[CCSD(T)//ωB97X-D3(BJ)] gas-phase dissociation SeHMe → SeH + CH3 (remark: not checked against measurements): BDE(0 K) = 2.62 eV